1. Mg5CdZn4Sn2 in I4/mmm: HISS (remark: doubtful: the cell and its end members may not have kept one structure) ΔE_mix vs. P4/mmm Mg3Zn2Sn and P4/mmm Cd3Zn2Sn -5.316 meV atom⁻¹
2. MgCd5Zn4Sn2 in I4/mmm: HISS (remark: doubtful: the cell and its end members may not have kept one structure) ΔE_mix vs. P4/mmm Mg3Zn2Sn and P4/mmm Cd3Zn2Sn -2.638 meV atom⁻¹